Calculated properties

formula & symmetry & theory & E_f [eV per atom] \\
\hline
Ca2Pt3InSi4 & P-4m2 & DFT (r2SCAN) & -0.83 \\
rubidium molybdenum fluoride (Rb3MoF8) & Cmc21 & r²SCAN+U & -2.94 \\
potassium dysprosium molybdenum oxide (KDyMo2O8) & Pbcn & DFT (r2SCAN) & -2.65 \\
Fe3Ni intermetallic & R-3m & DFT (r2SCAN) & -0.05 \\
thallium indium bromide (TlInBr3) & P21/c & r²SCAN+rVV10 & -0.91 \\
barium nickel cobalt chloride (BaNiCo2Cl8) & P-3 & r²SCAN+U & -1.47 \\
Ag6Au2Ga intermetallic & C2/m & DFT (r2SCAN) & -0.02 \\
ScMgCu2 & P4/mmm & DFT (r2SCAN) & -0.17 \\
CuRhTeO6 & P-31c & DFT (r2SCAN) & -0.86 \\
Ir2AgZn9 intermetallic & P4/mmm & DFT (r2SCAN) & -0.17 \\
Sr4Ti3MoO12 & C2/m & r²SCAN+U & -3.25 \\
Li2Ta2O3F6 & P3121 & DFT (r2SCAN) & -3.34 \\
lithium chromium iodide (Li6CrI8) & I4/mmm & r²SCAN+U+rVV10 & -1.20 \\
La2Pd4Ga3Sn intermetallic & P-4m2 & DFT (r2SCAN) & -0.86 \\
cesium strontium samarium chloride (CsSrSmCl6) & P-31c & r²SCAN+rVV10 & -2.67 \\
CsCo2PuCl8 & R32 & r²SCAN+U & -1.69 \\
Y3Bi intermetallic & P42/n & r²SCAN+rVV10 & -0.57 \\
thorium ruthenium carbide (Th11Ru12C18) & I-43m & DFT (r2SCAN) & -0.39 \\
BiThNTe2 & P4/nmm & r²SCAN+rVV10 & -1.12 \\
calcium copper fluoride (CaCuF5) & C2/c & DFT (r2SCAN) & -2.76 \\
RhPtGe4 & C2/c & DFT (r2SCAN) & -0.28 \\
scandium titanium zinc nitride (Sc2TiZnN) & P4/mmm & DFT (r2SCAN) & -1.03 \\
potassium thallium bromide (K4Tl3Br8) & C2/m & r²SCAN+rVV10 & -1.39 \\
CsUTaS6 & P312 & r²SCAN+rVV10 & -1.28 \\